Computed values

Q: What does DFT (PBE) give for cubic Ag2Te (F-43m) (external pressure of 1 GPa)?
A: The computed bandgap is 0.00 eV.
Experiment gives Ag2Te (P21/c) at ambient pressure a band gap of 0.06 eV.

Task: estimate the DFT (PBE) result for monoclinic TeSi3O8 (C2).
Answer: computed bandgap 3.86 eV

Task: estimate the WC result for trigonal Zn2SeTe (P3m1).
Answer: computed bandgap 0.46 eV
Experiment gives ZnSe0.5Te0.5 (alloy, F-43m) a band gap of 2.3 eV.

Q: What does revTPSS give for monoclinic Sn3GeO8 (C2/m) (ε_biax = +3% in the (001) plane, all other strains zero)?
A: The computed bandgap is 0.40 eV.

Task: estimate the DFT (PBE) result for monoclinic Pt3Ge (C2/m) (external pressure of 6 GPa).
Answer: computed bandgap 0.00 eV

Task: estimate the GLLB-SC result for a sheet of GeInSbSe4.
Answer: computed bandgap 1.03 eV

Task: estimate the DFT (PBE) result for tetragonal Pt2Cu3Al5 (P4/mmm) (biaxially strained by +1.5% in the (001) plane).
Answer: computed bandgap 0.00 eV

Q: What does revPBE give for orthorhombic TaW2N3 (Amm2) (biaxially strained by +3% in the (100) plane)?
A: The computed bandgap is 0.00 eV.

Q: What does DFT-LDA give for tetragonal AlB3N4 (P-4m2) (biaxially strained by -3% in the (110) plane)?
A: The computed bandgap is 2.98 eV.

Task: estimate the DFT (PBE) result for trigonal RhCo2 (P-3m1).
Answer: computed bandgap 0.00 eV

Q: What does GLLB-SC give for Cd4S3Se (P3m1) (at 4 GPa)?
A: The computed bandgap is 1.92 eV.

Task: estimate the DFT (PBE) result for Bi-I.
Answer: computed bandgap 0.00 eV
Measurements on Bi (R-3m) find a smallest direct gap of 0.01 eV (0 K, L-point gap of a semimetal, indirect band overlap).

Task: estimate the PW91 result for orthorhombic Hf3ZrN4 (Cmmm) (external pressure of 6 GPa).
Answer: computed bandgap 0.00 eV

Q: What does PW91 give for trigonal Te (P3121)?
A: The computed bandgap is 0.15 eV.
In experiments on Te (P3121), the band gap is 0.33 eV (hexagonal).

Q: What does HSEsol give for monoclinic Bi4AsTe4I (C2/m) (biaxially strained by +3% in the (100) plane) (remark: doubtful: the step to a band edge, which was taken from another method's bands, may not hold here)?
A: The computed bandgap is 0.00 eV.

Task: estimate the HSE06@PBE result for hexagonal YCl3 (P63/m).
Answer: computed bandgap 5.45 eV